Crystal & Symmetry & Case & Functional & Result \\
\hline
MgZnO2 & R-3m, no. 166 & neutral vacancy on the O sublattice (VO), cell size N_atoms = 28 & PBEsol & mean outward shift of the defect site's first shell of neighbours -0.072 Å; largest shift of a host atom 0.241 Å \\
ZrGeSb & P4/nmm & neutral Zr interstitial, 24-atom cell & LAK & density of states within about 0.4 eV of the Fermi level 0.265 states/eV per atom \\